Computed values

With r²SCAN, we obtain for a normal Si–Si bond plus 2 extra Cl atoms near the interface of SiO₂ with Si(001) (model 2) (1.9 Å into the Si from interface 1) (remark: one site in one model; one charge is only metastable; the defect moves or rebonds away from this site; its rebonding leaves an atom further out short of a bond; its depth differs with its charge; the same calculation in HSE06 missed its lab check) a (+2/0) charge transition level above the Si VBM of -0.59 eV and a (+1/0) charge transition level above the Si VBM of -0.71 eV. With HISS, we obtain for a Si vacancy near the interface of HfSiO4 on Si(001) (1.8 Å into the Si from interface 1, the upper (001) face of Si against HfSiO4, at a site bonded to 4 Si) (remark: one site in one model; a nearby site is lower; a lower state of another sort isn't counted; the defect moves or rebonds away from this site; the same calculation in HSE06 missed its lab check) a (+2/+1) charge transition level above the Si VBM of 0.08 eV.